{"compound": "hydroxylated α-Al2O3(0001), with 15.3 bridging OH per nm²", "system": "C atom (bonded to 3 H and N; one of 4 alike) of intact adsorbed Zr(NEtMe)4, coverage 0.73 per nm²", "method": "PBEsol ΔSCF on r²SCAN+rVV10 geometries", "remark": "not checked against measurements", "ΔEB C 1s relative to Zr(NEtMe)4 in the gas phase, C with 3 H and N neighbours, averaged over 4 atoms [eV]": -1.06}